DFT results

According to r²SCAN+rVV10, Ca2YAgSe4 [P2/m] has an elastic constant C46 of 8.5 GPa.

At the r2SCAN level, K2AmF6 [Immm] shows a closest Am–F contact distance of 2.17 Å and a closest K–F contact distance of 2.67 Å.

According to r2SCAN, V5Mo2 [C2/m] has a bulk modulus of 214 GPa.

According to r²SCAN+rVV10, C14H12Br4Hg2N4 [P-1] has a ⟨V_Bader⟩(Hg) of 22.8 Å³, a ⟨V_Bader⟩(C) of 10.5 Å³, a ⟨V_Bader⟩(N) of 11.9 Å³, a ⟨V_Bader⟩(H) of 6.3 Å³ and a ⟨V_Bader⟩(Br) of 37.3 Å³.